Calculated properties

DFT (r2SCAN) predicts that AgPdNbO4 (C2) has an energy of formation of -1.59 eV/atom. DFT (r2SCAN) predicts that KTiCd5 (P4/nmm) has an energy of formation of 0.01 eV/atom. r2SCAN+rVV10 predicts that zirconium oxynitrate (No. 62) has an energy of formation of -1.29 eV/atom. DFT (r2SCAN) predicts that Ca3RhBi3 (R3c) has an energy of formation of -0.66 eV/atom. r2SCAN+rVV10 gives Mo5NiP2 (Pmmn) an energy of formation of -0.32 eV/atom. r2SCAN+rVV10 gives Sc₂SnO₅ (No. 63) an energy of formation of -3.13 eV/atom. r2SCAN+rVV10 gives Cs₂TlCuMn₂Te₄ (No. 134) an energy of formation of -0.64 eV/atom. DFT (r2SCAN) predicts that β″-Mg₅Si₆ (NM calculation) has an energy of formation of 0.07 eV/atom. DFT (r2SCAN) predicts that La3Th2Ga3 (P4/mbm) (no spin) has an energy of formation of -0.45 eV/atom. DFT (r2SCAN) gives LaMnSiB₃ (No. 139) an energy of formation of -0.60 eV/atom. DFT (r2SCAN) predicts that CaNb4Pd2 (P42/mnm) has an energy of formation of -0.05 eV/atom. r2SCAN+rVV10 predicts that Y₃RuSb₄ (No. 166) has an energy of formation of -1.01 eV/atom.